DFT results

## pristine TiN(100), surface Ti atom (bonded to 5 N, and to 2 C of the adsorbate; 0.1 Å below the adsorbate-free surface's top heavy atom; one of 2 alike) beside intact adsorbed pyridine, at a coverage of 0.86/nm²
r2SCAN ΔSCF on r2SCAN+rVV10 geometries results
remark: its lab check passed, but had no case like this; its calibration, in a metal, may not carry over
Ti 2p3/2 BE (vs. EF, one-point calibration to experiment): 454.86 eV

## bare C54-TiSi2(001), surface Ti atom (bonded to 7 Si, and to O and C of the adsorbate; level with the adsorbate-free surface's top heavy atom; one of 2 alike) beside intact adsorbed W(CO)6, coverage 0.64 per nm²
r2SCAN ΔSCF on r2SCAN+rVV10 geometries results
remark: its lab check passed, but had no case like this; the thin slab distorts; the surface is metastable, as it has a lower form; its calibration, in a metal, may not carry over; at best metastable, as a reacted form is lower
Ti 2p3/2 BE (vs. EF, one-point calibration to experiment): 454.02 eV

## monoclinic HfO2(010) between TiN(001) electrodes with 7.5 more O per nm², Ti atom (bonded to 6 N at 2.08 to 2.14 Å; 4.4 Å into the electrode from the electrode's outer plane) in a stack
r2SCAN ΔSCF results
remark: atoms' shifts narrowly missed their lab check; one small model of the interface
Ti 2p3/2 BE (vs. EF, calibrated to one measured line): 455.16 eV
Ti 2p core-level shift relative to the mean binding energy inside the electrode: 0.01 eV